Computed values

| Crystal | Space group | Functional | Result |
|---|---|---|---|
| CsPmMgTe₃ | P2₁/m, no. 11 | r²SCAN+rVV10 shifted to the HSE06 gap | index of refraction at 589 nm for light polarized 31° from the c-axis 2.46; n(589 nm) at 50° from the a axis 2.67; refractive index along the b axis at 589 nm 2.71 |
| In₃PO₄ | P6₃, no. 173 | r²SCAN shifted to the HSE06 gap | refractive index perpendicular to the c axis at 589 nm 2.81; refractive index for 589 nm light polarised parallel to the c-axis 4.29 |